Within DFT-r2SCAN, chalcopyrite GaAlAs₂ (T/K = 300) is found to have a κ_ph of 40 W/m·K, a κ_lat without phonon-isotope scattering of 40 W/m·K, a lattice thermal conductivity at a grain size of 100 nm of 12 W/m·K, a thermal diffusivity of the lattice of 24 mm²/s, a heat capacity at constant volume (C_v) of 1.64 MJ/(m³ K) and an anharmonic linewidth/frequency (heat-capacity-weighted, %) of 0.35. Measurements on Al0.5Ga0.5As (alloy, F-43m) find a thermal conductivity of 11 W/(m K) (alloy).
Within DFT-r2SCAN, olivine-type Ca₂SiS₄ (T/K = 600) is found to have a κ_ph of 2.0 W/m·K, a κ_lat without phonon-isotope scattering of 2.0 W/m·K, a lattice thermal conductivity at a grain size of 100 nm of 1.7 W/m·K, a thermal diffusivity of the lattice of 1.3 mm²/s, a heat capacity at constant volume (C_v) of 1.62 MJ/(m³ K) and an anharmonic linewidth/frequency (heat-capacity-weighted, %) of 3.2.
Within r2SCAN+rVV10, InS (P63/mmc) (at 300 K) is found to have an a-axis phonon thermal conductivity κ_ph of 16 W/m·K, a κ_L along b of 16 W/m·K and a lattice part of the thermal conductivity along c of 2.2 W/m·K.
Within DFT-r2SCAN, MgHgS₂ (No. 115) (T/K = 300) is found to have an a-axis phonon thermal conductivity κ_ph of 3.0 W/m·K, a κ_L along b of 3.0 W/m·K and a lattice part of the thermal conductivity along c of 1.4 W/m·K.